Calculated properties

According to ωB97X-D3(BJ), the transition state of the gas-phase ligand exchange Hf(N(CH3)2)4 + SiCl4 → Hf(N(CH3)2)3Cl + SiCl3N(CH3)2 (singlet pathway) has a d(Hf–N) of the breaking bond of 2.37 Å, a Hf–N Mayer BO (bond being broken) of 0.37, a d(Si–Cl) of the breaking bond of 2.28 Å, a Si–Cl Mayer BO (bond being broken) of 0.76, a forming Hf–Cl bond length of 2.67 Å and a Mayer bond order of the developing hafnium–chlorine bond of 0.40.